HSEsol run on K2NbRbSe4 in No. 121 finished: calculated electronic band gap = 2.48 eV
r²SCAN+rVV10 run on MgNa2Sc2Te5 in No. 12 finished: incompressibility = 40 GPa